| compound | space group | theory | remark | formation enthalpy [eV/atom] | observed |
|---|---|---|---|---|---|
| Au$_8$Zn$_2$Ga | C2/m | SOGGA11 | - | -0.13 | - |
| Fe7Mn3PdNi3 | P4mm | PET-OMat-S (machine-learned potential) | - | 0.01 | - |
| Sb4SSe5 | C2/m | r²SCAN | - | -0.21 | - |
| MgPbHg$_6$Se$_8$ | Pm | r²SCAN | - | -0.39 | - |
| Hg$_2$Mg$_3$SSe$_4$ | R3m | SCAN+rVV10 | doubtful: it includes the strain energy of another functional's geometry | -0.94 | - |
| NaZn$_2$AlSe$_4$ | Aem2 | LDA | doubtful: it includes the strain energy of another functional's geometry | -0.77 | - |
| TiNi5As | P4/mmm | RPA@r²SCAN | - | -0.30 | - |
| ZrTa$_7$C$_4$ | Pm | rev-vdW-DF2 | doubtful: it includes the strain energy of another functional's geometry | -0.62 | - |
| V$_2$Mn$_2$C$_3$ | C2/m | mBEEF | doubtful: it includes the strain energy of another functional's geometry | -0.28 | - |
| Mo8Sn | I4/mmm | r²SCAN | doubtful: it includes the strain energy of another functional's geometry | 0.34 | - |
| Y6WO12 | R-3 | r²SCAN+rVV10 | doubtful: it includes the strain energy of another functional's geometry | -3.74 | formation enthalpy -6694 kJ/mol |
| Ca$_3$GdNP$_2$ | Immm | GGA-PBEsol | - | -1.27 | - |
| TaMo$_3$ | Immm | GGA-PBEsol | - | -0.12 | - |
| MoW$_3$Te$_8$ | Cm | MACE-MPA-0 (machine-learned potential) | doubtful: it includes the strain energy of another functional's geometry | -0.17 | - |
| Mo$_3$SiC | Cmcm | HSE | doubtful: it includes the strain energy of another functional's geometry | -0.21 | - |
| RbZn$_2$Cl$_5$ | C2 | r²SCAN | - | -1.62 | - |